Calculated properties

mBEEF predicts that the (110) surface of RbSb2 (C2/m) (15.9 Å film) has a work function of 4.1 eV.
PBEsol gives a tetragonal Mn₅FeCo₄(110) slab (#123) (film thickness 5.9 Å) (remark: doubtful) a work function of 4.8 eV.